Simulation summary

PF2* on Al/Ir-terminated IrAl(110) by rev-vdW-DF2 => shortest P–Ir bond length between adsorbate and surface 2.25 angstrom, shortest P–Al bond length between adsorbate and surface 2.88 angstrom, intra-adsorbate F–P bond length 1.60 angstrom
PCl3 on Ir(111) bearing a (2×2) quarter layer of O at fcc sites, non-dissociative adsorption, θ = 0.98 nm⁻² by rev-vdW-DF2 (remark: at best metastable, as a reacted form is lower in r2SCAN+rVV10) => shortest bond from adsorbate P to surface Ir 2.21 angstrom
PF2 adsorbed on Si-terminated IrSi(011) (axes b < a < c) by rev-vdW-DF2 => shortest P–Ir bond length between adsorbate and surface 2.23 angstrom, longest F-P bond length in the adsorbate 1.60 angstrom